{"compound": "MnFeNi6", "space_group": "P4/mmm, no. 123", "method": "LDA", "net magnetization [μB/atom]": 1.17}
{"compound": "Mn3S4", "space_group": "Fd-3m, no. 227", "system": "(111) biaxial strain, ε = +3.6%", "method": "PBE", "net magnetization [μB/atom]": 0.44}
{"compound": "CdCuO2", "space_group": "R3m", "method": "LDA", "net magnetization [μB/atom]": 0.00}
{"compound": "CoAgAl2", "space_group": "P4/mmm, no. 123", "system": "uniaxial ε_[001] = +2%, ε⊥ = 0", "method": "r2SCAN", "net magnetization [μB/atom]": 0.16}